PBEsol ΔSCF on r2SCAN geometries predicts that C on O's site next to N on O's site in monoclinic ZrO2 (space group P21/c) (charge +1, on the O site with 3 Zr at 2.05 to 2.16 Å, atom: Zr with 5 O at 2.11 to 2.18 Å, 1 N at 2.15 Å and 1 C at 2.34 Å, 2.2 Å from the defect) (remark: such values missed their lab check, which had only other elements; less sure, as charge may have moved towards the hole) has a Zr 3d binding energy shift with respect to the pristine bulk of -0.55 eV.
PBEsol ΔSCF on HSE06 geometries predicts that a Zr atom (bonded to 7 O at 2.02 to 2.28 Å; 3.0 Å from the defect's centre; 3.2 Å into the amorphous ZrO2 from the interface) at an O vacancy (charge +2; 1.7 Å into the amorphous ZrO2 from the interface) in a stack of all-amorphous ZrO2-on-Al2O3 stack (remark: atoms' shifts narrowly missed their lab check; one small model of the interface; includes a wider rearrangement of the stack) has a Zr 3d BE shift vs. the same atom without the defect of 0.34 eV, a ΔE_B^initial(Zr 3d) vs. the same atom without the defect of 0.37 eV and a final-state (screening) contribution to the Zr 3d binding energy shift relative to the same atom in the defect-free structure of -0.03 eV.
PBEsol ΔSCF on HSE06 geometries gives a Zr atom (bonded to 6 O at 2.04 to 2.25 Å; 2.3 Å from the defect's centre; 1.0 Å into the orthorhombic Hf0.5Zr0.5O2 from the interface) at an O vacancy (charge -1; spin moment 1 μB; 0.3 Å into the orthorhombic Hf0.5Zr0.5O2 from the interface) in a stack of orthorhombic Hf0.5Zr0.5O2(100) on amorphous SiO2 (remark: atoms' shifts narrowly missed their lab check; one small model of the interface; the alloy is an ordered stand-in; the mean of any spin-split line; includes a move of the unpaired electrons, which photoemission may not show) a Zr 3d BE shift vs. the same atom without the defect of -1.51 eV.
r2SCAN ΔSCF gives a Zr atom (bonded to 7 O at 2.06 to 2.34 Å and 1 N at 2.64 Å; 2.5 Å into the amorphous ZrO2 from the electrode's outer plane) in a stack of TiN(001)/a-ZrO2/TiN(001) MIM structure with 5.2 added oxygen atoms per nm² (remark: atoms' shifts narrowly missed their lab check; one small model of the interface; the shift's zero is unsure by a few tenths of an eV) a Zr 3d CLS vs. mean BE in a-ZrO2 at 3–5.5 Å from the metal of -0.15 eV.
PBEsol ΔSCF on r2SCAN geometries predicts that interstitial H in HfZrO4 (space group Pc) (polar orthorhombic phase, Hf and Zr in alternate (001) planes, charge +1, atom: Zr with 7 O at 2.02 to 2.32 Å, 4.3 Å from the defect) (remark: such values missed their lab check, which had only other elements) has a Zr 3d binding energy shift with respect to the pristine bulk of 0.18 eV.
PBEsol ΔSCF on HSE06 geometries gives a Zr atom (bonded to 7 O at 2.07 to 2.35 Å; 6.3 Å into the monoclinic ZrO2 from the interface) in a stack of monoclinic ZrO2(001) on amorphous SiO2 (remark: atoms' shifts narrowly missed their lab check; one small model of the interface) a Zr 3d core-level shift relative to the mean binding energy inside the monoclinic ZrO2 of 0.00 eV, an initial-state part of the Zr 3d shift (relative to the mean line inside the monoclinic ZrO2) of 0.01 eV and a final-state (screening) part of the Zr 3d shift (relative to the mean line inside the monoclinic ZrO2) of -0.01 eV.